hybrid DFT (HSE06) run on V_O in amorphous In-Ga-Zn-O (In:Ga:Zn = 3:1:1 at. ratio), site-averaged (remark: a learned potential made the glass; not checked against measurements; the RPA puts such levels lower in energy; some of its traps are shallow in r2SCAN, and may ionise in a larger cell; leaves out sites that trap nothing; at some sites another trap is over 1 eV lower) finished: (+2/0) level depth below E_C, both charge states fixed at one site = -0.21 eV
harmonic transition-state theory on rev-vdW-DF2 run on elementary step *N2H4 → 2 *NH2 on Mo(110) in the presence of 1.1 preadsorbed C6H6 species per nm², surface cell area 1.75 nm² (remark: this method missed its lab check on clean surfaces' barriers; any barrier to entering the layer is left out) finished: log10 of the reactive sticking coefficient at 300 °C, neglecting site blocking by the layer = 0.0
PBEsol on HSE06 geometries run on B1 magnesium monoxide, Ag substitutional on Mg, charge +2, spin 1/2, about D4h symmetry, nucleus: Mg with 6 O at 2.05 to 2.17 Å, 3.03 Å from the atom with the most spin, mean of 8 alike (remark: the sign means little, as η is near 1) finished: ²⁵Mg nuclear quadrupole coupling constant = -1.89 MHz
HISS run on a regular Si-O bond near the interface of SiO2 on Si(001), 0.7 Å into the amorphous SiO2 from interface 1, total charge 0, reaction: among the atoms of Si-O + HF, a step that breaks F-H and forms Si-F and O-H (remark: one path at one site in one model; not checked against measurements) finished: energy of the final state with respect to the neutral site plus free HF = 0.70 eV
r²SCAN on r²SCAN+rVV10 geometries run on OH-terminated bixbyite In2O3(111) with a bridging OH density of 3.4 nm⁻², In atom (in CH4InO; bonded to O and C, and to 2 O of the surface) of the adsorbed product of the step O-InMe2* + H2O → O-InMe(OH)* + CH4 (earlier: InMe3 binds at O-H and loses Me as CH4), adsorbate coverage of 0.56 per nm² (remark: the product may have lower forms) finished: ground-state QTAIM charge of In = 1.60 e, final-state partial charge on In from Bader analysis, including the charge of the core hole = 2.03 e, increase in the adsorbate's Bader electron population with the core hole (an overestimate of the charge transfer) = 0.29
DFT (r2SCAN) run on ZrSi2 [Cmcm], Ti on Si's site, the lowest of the inequivalent sites, rich limits set by the pure elements or spontaneous vacancies, ignoring other compounds (remark: not checked against measurements) finished: Ti impurity formation energy in the Zr-rich limit, referenced to bulk Ti = -0.27 eV, Ti impurity formation energy in the Si-rich limit, referenced to bulk Ti = 0.52 eV
HSE06 band edges on the r²SCAN+rVV10 line-up run on shorted thin-film capacitor of wurtzite-structured ZnO(0001) with C-terminated TiC(111) as top and bottom electrodes, sharp-interface monodomain model, 8 cation planes, TiC (NaCl prototype, Fm-3m) strained to the film's in-plane cell (remark: this method missed its lab check; the electrode is strained by up to 5.7%; an electrode reconstructed; sensitive to the k-mesh; a band edge is near the Fermi level in r2SCAN+rVV10, so carriers may spill into the film) finished: E_C − E_F at the interface that the polarisation points away from = -0.76 eV, electron Schottky barrier height with polarization pointing toward the interface = 0.10 eV, depth of the valence-band maximum below the electrode Fermi level (P away from the interface) = 3.31 eV, p-type SBH (polarization into the interface) = 2.45 eV
ωB97X-D3(BJ) run on reactant complex of the gas-phase oxidative addition Ir(EtCp) + HBr → IrH(EtCp)Br, triplet multiplicity finished: Br–H distance (bond broken in the reaction) = 1.43 angstrom, MBO of the Br–H bond that breaks in the reaction = 0.93, Ir–Br distance (bond formed in the reaction) = 2.45 angstrom, Mayer bond order of the Ir–Br bond formed in the reaction = 0.57, Ir–H distance (bond formed in the reaction) = 3.17 angstrom, Mayer bond order of the Ir–H bond formed in the reaction = 0.00
TASK on r²SCAN geometries run on Re-doped In2O3 (Ia-3, 9.5×10²⁰ cm⁻³, 3.12% of In sites substituted), neutral impurity under periodic boundary conditions, site surrounded by 6 O, site-symmetry group -3, cell held at the undoped r2SCAN lattice, without spin-orbit coupling (remark: not checked against measurements) finished: calculated mean energy of the in-gap dopant band (majority spin, VBM = 0) = 1.37 eV, calculated lower edge of the majority-spin in-gap impurity band relative to the VBM = 1.19 eV, calculated highest energy of the dopant-induced gap band in the majority spin channel with respect to the VBM = 1.46 eV, occupation of the spin-up (majority) impurity band in the bandgap = 100 %, proportion of the impurity-induced majority-spin gap states residing on rhenium = 64 %, weight on the first coordination shell of Re of the majority-spin impurity band (IB) within the bandgap = 20 %
DD-PBE0 run on O-site Cl in amorphous Ga-Zn mixed oxide ([Ga]:[Zn] = 1:1), site-averaged (remark: a learned potential made the glass; not checked against measurements; a lower hop is often missed; one hop doesn't show how mobile it is) finished: lowest single-jump migration energy of Cl (charge +1) = 1.64 eV
PBEsol + Kubo-Greenwood run on elemental rhodium (Rh) [Fm-3m], tantalum atoms randomly occupying rhodium lattice sites, defect-to-lattice-site ratio 2.9:100, frozen ions, orientationally averaged finished: ρ_0 = 7.8 μΩ·cm, ρ_res/c (c = defect concentration) = 2.7 μΩ cm per % of sites
LAK on r²SCAN+rVV10 geometries run on 2H-MoSe2 (P63/mmc) substitutionally doped with antimony to 6.7×10²⁰ cm⁻³ (2.08% of the selenium sites), layered bulk, periodic dopants (q = 0), undoped r2SCAN+rVV10 cell, w/o SOC (remark: not checked against measurements) finished: no. of itinerant holes per dopant atom = 1